First-principles data

crystal; symmetry; case; theory; Q_Bader(Ga), q = 0 [e]; Q_Bader(Ga), q = -2 [e]; Q_Bader(Ga), q = -3 [e]
molybdenite (MoS₂); P6₃/mmc, No. 194; Ga-on-Mo substitution; r2SCAN+rVV10; 1.30; 1.32; 1.33